First-principles data

Compound; Symmetry; Case; Method; Remark; Result
GeSe; -; two-dimensional crystal, in-plane εxx = εyy = -1.5%; DFT (LDA); -; "energy relative to the unstrained cell 4.722 meV/atom; mean in-plane stress, positive in tension -1.298 N/m"
rock-salt CV; Fm-3m, No. 225; -; DFT-PBEsol; -; bulk modulus 331 GPa
monoclinic Ge4SSe2Te; Pm, No. 6; -; rev-vdW-DF2; -; energy of formation -0.21 eV/atom
tetragonal HfO6Pb2Sn; P4mm, No. 99; -; DFT-PBE; -; calculated band gap 2.48 eV
rhombohedral H6ZnZr; R-3m, No. 166; -; DFT-PBE; doubtful: it includes the strain energy of another functional's geometry; energy of formation -0.01 eV/atom
monoclinic GaMo4S4Se4; Cm, No. 8; -1.5% uniaxial strain parallel to [001]; DFT-PBEsol; -; net moment 0.06 μB/atom
tetragonal Cd2PbSSe2; I-4m2, No. 119; -; DFT-PBE; -; volume 31.7 Å³/atom
Li2GeO3; Cmc21; -; PBE+D3; doubtful; hole mass (harmonic mean over directions) 2.798 m_e